At the RPBE ΔSCF on r2SCAN+rVV10 geometries level, a surface Pt atom (bonded to 9 Pt, and to Cl of the adsorbate; 0.1 Å above the adsorbate-free surface's top heavy atom) beside intact adsorbed SiMe3Cl on pristine platinum (111) substrate (coverage 0.94 × 10¹⁴ cm⁻²) (remark: its lab check passed, but had no case like this; at best metastable, as a reacted form is lower) shows a core-level Pt 4f7/2 binding energy (from the Fermi level, calibrated to one measured line) of 70.84 eV and a core-level Pt 4f7/2 binding-energy shift (relative to the substrate's own line) of -0.22 eV.
At the r2SCAN ΔSCF on r2SCAN+rVV10 geometries level, a Pt atom (bonded to 4 C, and to 3 Rh of the surface) of intact adsorbed Pt(MeCp)Me3 on pristine rhodium (111) substrate (coverage 1.01 × 10¹⁴ cm⁻²) (remark: its lab check passed, but had no case like this; partly dissociated, with a bond stretched by over 18%; its calibration, in a metal, may not carry over; less sure for a transition metal in a compound) shows a core-level Pt 4f7/2 binding energy (from the Fermi level, calibrated to one measured line) of 72.54 eV.